Calculated properties

## thermal-mode ALD W on W(110) (precursor: WCl6, co-reactant: CH3CH2OH), doses: 10 Pa for 2 s then 100 Pa for 10 s, with 5 s purges
a mean-field microkinetic model on rev-vdW-DF2 (worse than guessing on published processes) results
remark: this model missed its lab check; no growth of W, with solid WCl4 favoured; that may be false, as this functional puts deposition too far uphill
net W atom uptake per ALD cycle at 100 °C: 0.00 atoms/nm²

## amorphous In-Ga-O with In:Ga = 1:5, In atom (neighbours O at 2.15, 2.18, 2.18 and 2.25 Å; H at 1.68 Å; nearest metal Ga at 2.84 Å; 1.68 Å from the defect) at an O vacancy holding one H (charge -1; as H on metal; the missing O was bonded to 1 In and 2 Ga; nearest metals Ga at 1.4 Å, Ga at 1.6 Å, In at 2.4 Å, Ga at 2.8 Å and Ga at 3.4 Å)
DFT (r2SCAN) results
remark: not checked against measurements; a learned potential made the glass; metals trap two of the electrons, and in HSE06 such forms are almost never as stable as charge +1; without the cell's charged background, about 0.2 eV higher per unit of positive charge; with the core hole its sign may differ
initial-state In 1s core-level shift (CLS) from the mean In binding energy in the defect-free film: 0.03 eV
initial-state chemical shift of the In 1s XPS binding energy from the same atom's defect-free value: 0.22 eV

## monoclinic HfO2 (space group P21/c), Si on Hf's site next to Sr on Hf's site, charge -1, spin 1/2, about C1 symmetry, nucleus: O with 1 O at 2.08 Å and 3 Hf at 2.10 to 2.16 Å, with the most spin
r2SCAN on HSE06 geometries results
remark: this charge is never the stable one
¹⁷O quadrupolar coupling constant CQ: -6.50 MHz
net spin within the atom's Voronoi cell: 0.487 electrons

## Al2O3(10-14) surface (space group R-3c), corundum-type structure, 17.8 Å slab, relaxed in the 1×1 cell, a cut that shares one atomic plane's atoms between the two sides, with O outermost on both sides
DFT (r2SCAN) results
remark: may be a surface state
ionization potential (IP) of the highest occupied state: 6.80 eV

## amorphous InGaZnO_x (In/Ga/Zn molar ratio 2/1/3), Ga atom (bonded to 5 O at 1.81 to 2.24 Å), defect-free quenched configuration #5
r2SCAN with semicore states results
remark: such values missed their lab check; a learned potential made the glass
⁷¹Ga quadrupole coupling C_Q (eQV_zz/h): -30.6 MHz

## Si, substitutional Se atom, N_defect = 1E+20 cm-3, zero defect charge
HSE06 (partly with r2SCAN force constants) + T-matrix and Boltzmann transport results
remark: the same calculation in r2SCAN missed its lab check; rough, as its electronic state depends on the k-points; the force constants are rough
average phonon-defect relaxation rate 1/τ at 1 THz, force-constant change only: 0.36 ns⁻¹
average phonon-defect relaxation rate 1/τ at 1.5 THz, force-constant change only: 2.1 ns⁻¹
average phonon-defect relaxation rate 1/τ at 2 THz, force-constant change only: 8.6 ns⁻¹
average phonon-defect relaxation rate 1/τ at 3 THz, force-constant change only: 120 ns⁻¹
average phonon-defect relaxation rate 1/τ at 4 THz, force-constant change only: 130 ns⁻¹
average phonon-defect relaxation rate 1/τ at 6 THz, force-constant change only: 85 ns⁻¹

## aqueous HCl + Si(OH)3(OIn(OH)2(H2O)) reaction that gives Si(OH)4 + InCl(OH)2(H2O), 1 M in pure H2O, no dissociation, no explicit solvent waters
PBE0-D3(BJ)/SMD//B3LYP-D4 results
remark: checked against only a few measurements
Gibbs free energy of reaction at 25 °C: -80.3 kJ mol⁻¹

## β-Ga2O3 (space group C2/m), substitutional Cd impurity at the Ga site, at the Ga site with 6 O neighbors (average distance 2.00 Å), spin moment 1 μB in the 0 charge state and 0 μB in the -1 charge state
DD-r2SCAN results
trap level Et − Ev (0/1−): 1.61 eV
trap depth Ec − Et (0/1−): 3.94 eV